Formula  Symmetry  Case  Theory  E$_{vac}$ − E$_{F}$ [eV]
Ga$_{6}$AlAs$_{4}$Te$_{4}$  F$\bar{4}$3m, cubic  (110) surface  r2SCAN+rVV10  4.70
La3RhTe2  I4/mmm  (001) surface  r2SCAN+rVV10  3.50
Ca$_{2}$GaSi$_{3}$  Imm2, orthorhombic  (010) surface  r²SCAN  3.31
Y2Ni2S  R-3m  (01-15) surface  GGA-PBEsol  3.49
AgSb$_{2}$Se$_{6}$  P$\bar{3}$1m, trigonal  (11$\bar{2}$2) surface  r2SCAN+rVV10  4.50
FeNiSi$_{4}$  P4/mmm, tetragonal  (100) surface, non-spin-polarized  r²SCAN  5.05
IrCu$_{2}$Zn  P4/nmm, tetragonal  (103) surface  r²SCAN  4.82
Ti3Ga2N2  P-3m1  (01-16) surface  r²SCAN  3.78
LaCu$_{3}$  R$\bar{3}$m, rhombohedral  (01$\bar{1}$8) surface  r2SCAN+rVV10  3.19
Ba$_{3}$Ni$_{17}$Ga$_{10}$  P$\bar{3}$m1, trigonal  (0001) surface  r²SCAN  2.02
Hf$_{4}$Ti$_{2}$C$_{2}$N$_{3}$  C2/m, monoclinic  (10$\bar{1}$) surface  GGA-PBEsol  3.35
Bi3Sb2Te2  C2/m  (100) surface  r2SCAN+rVV10  4.06
MgTiO$_{2}$  P6$_{3}$/mmc, hexagonal  (10$\bar{1}$0) surface  r²SCAN  2.96
TaZnGa$_{2}$  Cmmm, orthorhombic  (110) surface  r²SCAN  4.33
Ba$_{4}$Rh$_{6}$O$_{19}$  I23, cubic  (100) surface  r²SCAN  5.24
Zr6GeSb  P-4  (210) surface  r²SCAN  3.64
V2Re  P-3m1  (0001) surface  r²SCAN  3.74
LiNiGe  P6$_{3}$/mmc, hexagonal  (0001) surface, non-spin-polarized  r²SCAN  3.28
Zr$_{4}$Be$_{2}$Si$_{2}$C$_{7}$  P$\bar{3}$m1, trigonal  (0001) surface  r²SCAN  5.22
Y$_{3}$Pt$_{8}$Al$_{19}$  P6$_{3}$/mmc, hexagonal  (0001) surface  r²SCAN  4.39
TaIr7  P4/mmm  (113) surface  r²SCAN  5.20
ZrGeSi  I4$_{1}$/amd, tetragonal  (106) surface  r²SCAN  4.35
Mn4SiSe8  F-43m  (100) surface  r²SCAN  5.08
TaNbC2  P63/mmc  (10-12) surface  r²SCAN  4.64
Sc$_{2}$Co$_{3}$Ge  P6$_{3}$/mmc, hexagonal  (10$\bar{1}$1) surface  r²SCAN  3.31
Pa$_{2}$C  P$\bar{3}$m1, trigonal  (01$\bar{1}$3) surface  r²SCAN  2.80
ZrNiGe  Pnma, orthorhombic  (101) surface, non-spin-polarized  r²SCAN  3.51
Th$_{2}$MoN$_{3}$  Immm, orthorhombic  (011) surface  r²SCAN  2.97
Ti2MnCo3  R-3m  (10-17) surface  r²SCAN  4.03
ThCu$_{4}$Au  F$\bar{4}$3m, cubic  (110) surface  r²SCAN  4.14
BaPdPtTlIn  P4/nmm, tetragonal  (111) surface  r²SCAN  3.34
LaIr$_{2}$Ga$_{3}$  Cmcm, orthorhombic  (130) surface  r²SCAN  3.75